Computed values

Calculations on the (110) surface of zinc-blende InSb in F-43m (7.0 Å film) with BLYP (remark: doubtful: it includes the strain energy of another functional's geometry) yield a surface formation energy of 0.26 J/m2.